Calculated properties

formula, system, method, remark, mean energy of the lowest Sc d level in the conduction band (above the valence band edge) [eV], bottom of the lowest Sc d level in the conduction band (above the valence band edge) [eV], top of the lowest Sc d level in the conduction band (above the valence band edge) [eV], filling of the lowest Sc d level in the conduction band [%], share on Sc of the lowest Sc d level in the conduction band [%]
GaP (F-43m) with Sc replacing 3.12% of the Ga atoms (7.7×10²⁰ cm⁻³), "periodic dopants in charge state q = 0, undoped lattice parameters from r2SCAN, w/o SOC", HSE06 on r2SCAN geometries, not checked against measurements, 2.47, 2.47, 2.47, 0.0, 32